Computed values

## gaseous MoCl3(NCMe)⁻, triplet, rearranged, anion of: (acetonitrile)trichloromolybdenum
ωB97M-V//ωB97X-D3(BJ) results
remark: the singlet is spin-contaminated, so the true gap may differ much
electronic energy of the singlet relative to the triplet: 0.24 eV